crystal; case; functional; remark; result
otherwise H-covered Si(001)-2×1, with one Ge atom just under the site; reaction SiHCl3(g) → SiHCl2* + Cl* (dissociative adsorption) at the two atoms of one dimer (bare Si and bare Si), 2.36 nm² cell; transition-state theory on HSE06-D3(BJ)//r2SCAN+rVV10; r2SCAN+rVV10 missed its lab check on barriers; "log10 of the gas-surface reaction rate in s⁻¹ per free site at a reactant gas pressure of 1 Torr and 400 °C 3.3; log10 of the gas-surface reaction rate in s⁻¹ per free site at a reactant gas pressure of 1 Torr and 600 °C 2.9; log10 of the gas-surface reaction rate in s⁻¹ per free site at a reactant gas pressure of 1 Torr and 800 °C 2.6; log10 of the gas-surface reaction rate in s⁻¹ per free site at a reactant gas pressure of 1 Torr and 1000 °C 2.5; log k (base 10, s⁻¹) referenced to the adsorbed state, T = 400 °C 10.9; log k (base 10, s⁻¹) referenced to the adsorbed state, T = 600 °C 11.1"
amorphous In-Ga-Zn oxide (In:Ga:Zn = 1:1:2); "O atom (bonded to 1 In and 2 Zn; 2.93 Å from the defect) at an O vacancy (charge +2; the missing O was bonded to 2 In and 2 Zn; nearest metals Zn at 2.1 Å, In at 2.1 Å, In at 2.5 Å, Zn at 2.7 Å and Zn at 3.3 Å)"; r²SCAN; "not checked against measurements; a learned potential made the glass; without the cell's charged background, about 0.2 eV higher per unit of positive charge; with the core hole its sign may differ"; "initial-state O 1s binding energy relative to the average for oxygen in the defect-free film -0.01 eV; initial-state O 1s core-level binding energy shift relative to the same atom in the defect-free structure 0.20 eV"